Computed values

bare tungsten(110), tricarbonyl(trimethylenemethane)ruthenium adsorbed on a full inhibitor layer of (dimethylamino)trimethylsilane (bound by SiMe3(NMe2) → SiC5H14N* + ½ H2; 2.0 per nm²), less one molecule per cell,, 1.48 nm² cell, gas at 10 Pa
functional: transition-state theory on optB88-vdW//r2SCAN+rVV10
remark: not checked against measurements; with estimated vibrations
log10 of the equilibrium fractional coverage by the intact molecule at 250 °C, ignoring reactions: 0.0

amorphous HfO2 with 6.7 OH/nm², tetrakis(dimethylamido)hafnium adsorbed on a full inhibitor layer of methanesulfonic acid (bound by MeSO3H + OH* → CH3SO3* + H2O; 4.2 per nm²), 1.19 nm² cell, gas at 10 Pa
functional: transition-state theory on r2SCAN+rVV10
remark: not checked against measurements; one patch of a glass that a learned potential made; with estimated vibrations
log10 of the equilibrium fractional coverage by the intact molecule at 250 °C, ignoring reactions: -13.6

amorphous SiO2 with 4.1 OH/nm², MoO2Cl2 adsorbed on a full inhibitor layer of methanesulfonic acid (bound by MeSO3H + OH* → CH3SO3* + H2O; 3.4 per nm²), less one molecule per cell,, 1.45 nm² cell, gas at 10 Pa
functional: transition-state theory on optB88-vdW//r2SCAN+rVV10
remark: not checked against measurements; one patch of a glass that a learned potential made; the slab has a lower form; with estimated vibrations
log10 of the equilibrium fractional coverage by the intact molecule at 400 °C, ignoring reactions: -7.1

bare Ru(0001), tetrakis(dimethylamido)hafnium adsorbed on a full inhibitor layer of diethyl sulfide (bound by Et2S → C2H5S* + C2H5*; 2.5 per nm²), 1.57 nm² cell, gas at 10 Pa
functional: transition-state theory on optB88-vdW//r2SCAN+rVV10
remark: not checked against measurements; with estimated vibrations
log10 of the equilibrium fractional coverage by the intact molecule at 250 °C, ignoring reactions: -5.9

amorphous Al2O3 with a surface F density of 7.2 nm⁻², aniline adsorbed, 1.11 nm² cell, gas at 10 Pa
functional: transition-state theory on r2SCAN+rVV10
remark: not checked against measurements; includes a rearrangement of the surface; one patch of a glass that a learned potential made; the slab has a lower form
log10 of the equilibrium fractional coverage by the intact molecule at 250 °C, ignoring reactions: 0.0

beta-Si3N4 (0001) with 6.0 OH and 6.0 NH groups per nm², tetrakis(dimethylamido)hafnium adsorbed on a full inhibitor layer of bis(dimethylamino)dimethylsilane (bound by SiMe2(NMe2)2 + H* → SiC4H12N* + C2H7N; 2.0 per nm²), less one molecule per cell,, 1.50 nm² cell, gas at 10 Pa
functional: transition-state theory on ωB97M-V//r2SCAN+rVV10
remark: not checked against measurements; the slab has a lower form; with estimated vibrations
log10 of the equilibrium fractional coverage by the intact molecule at 250 °C, ignoring reactions: -4.6

clean C54-TiSi2(001), bis(acetylacetonato)dicarbonylruthenium adsorbed, 1.57 nm² cell, gas at 10 Pa
functional: transition-state theory on rev-vdW-DF2//r2SCAN+rVV10
remark: not checked against measurements; a lower, reacted state exists; includes a rearrangement of the surface; the adsorbed molecule has a nearly broken bond; the slab has a lower form
log10 of the equilibrium fractional coverage by the intact molecule at 250 °C, ignoring reactions: 0.0

clean TiN(100), H2O adsorbed on a full inhibitor layer of butanethiol (bound by BuSH → C4H9S* + ½ H2; 5.6 per nm²), 1.78 nm² cell, gas at 10 Pa
functional: transition-state theory on rev-vdW-DF2//r2SCAN+rVV10
remark: r2SCAN+rVV10 missed its lab check on layers' densities and losses; includes a rearrangement of the surface
log10 of the equilibrium fractional coverage by the intact molecule at 250 °C, ignoring reactions: -7.1

(3 NH2 + 1 NH3) per 4 top Al atoms on AlN(0001), bis(cyclopentadienyl)ruthenium adsorbed, 1.00 nm² cell, gas at 10 Pa
functional: transition-state theory on r2SCAN+rVV10
remark: not checked against measurements; the polar slab has an unscreened field
log10 of the equilibrium fractional coverage by the intact molecule at 250 °C, ignoring reactions: -7.7

(0001) surface of wurtzite CoO bearing 5.7 bridging OH groups per square nanometre, representing cobalt native oxide, tetrakis(dimethylamido)hafnium adsorbed on a full inhibitor layer of acetic acid (bound by AcOH + OH* → C2H3O2* + H2O; 5.7 per nm²), less one molecule per cell,, 1.40 nm² cell, gas at 10 Pa
functional: transition-state theory on optB88-vdW//r2SCAN+rVV10
remark: not checked against measurements; this method nearly closes the oxide's gap; with estimated vibrations
log10 of the equilibrium fractional coverage by the intact molecule at 250 °C, ignoring reactions: -5.9

amorphous Ta2O5 with 4.7 OH/nm², acetic acid adsorbed, 1.27 nm² cell, gas at 10 Pa
functional: transition-state theory on ωB97M-V//r2SCAN+rVV10
remark: not checked against measurements; one patch of a glass that a learned potential made; the slab has a lower form
log10 of the equilibrium fractional coverage by the intact molecule at 250 °C, ignoring reactions: -0.1

bare copper(111), bis(ethylcyclopentadienyl)ruthenium adsorbed on a full inhibitor layer of aniline (bound by aniline → C6H6N* + ½ H2; 5.4 per nm²), less one molecule per cell,, 1.48 nm² cell, gas at 10 Pa
functional: transition-state theory on rev-vdW-DF2//r2SCAN+rVV10
remark: not checked against measurements; with estimated vibrations
log10 of the equilibrium fractional coverage by the intact molecule at 250 °C, ignoring reactions: -9.3

bare molybdenum(110), MoCl5 adsorbed on a full inhibitor layer of isopropanol (bound by iPrOH → C3H7O* + ½ H2; 3.9 per nm²), 1.54 nm² cell, gas at 10 Pa
functional: transition-state theory on r2SCAN+rVV10
remark: not checked against measurements; the inhibitors move aside, over an unknown barrier; with estimated vibrations
log10 of the equilibrium fractional coverage by the intact molecule at 400 °C, ignoring reactions: 0.0

Cu2O(100) with 5.6 bridging OH per nm² (a model of copper's native oxide), Hf(NO3)4 adsorbed, 1.43 nm² cell, gas at 10 Pa
functional: transition-state theory on r2SCAN+rVV10
remark: not checked against measurements
log10 of the equilibrium fractional coverage by the intact molecule at 250 °C, ignoring reactions: 0.0

Cl-terminated Si(100)-(2×1), one Cl per surface dimer atom, AsH3 adsorbed, 1.18 nm² cell, gas at 10 Pa
functional: transition-state theory on optB88-vdW//r2SCAN+rVV10
remark: not checked against measurements
log10 of the equilibrium fractional coverage by the intact molecule at 250 °C, ignoring reactions: -8.5

amorphous TiO2 with 4.1 OH/nm², H2O adsorbed on a full inhibitor layer of acetylacetone (enol) (bound by Hacac + OH* → C5H7O2* + H2O; 2.0 per nm²), 1.46 nm² cell, gas at 10 Pa
functional: transition-state theory on HSE06-D3(BJ)//r2SCAN+rVV10
remark: r2SCAN+rVV10 missed its lab check on layers' densities and losses; one patch of a glass that a learned potential made
log10 of the equilibrium fractional coverage by the intact molecule at 250 °C, ignoring reactions: -5.7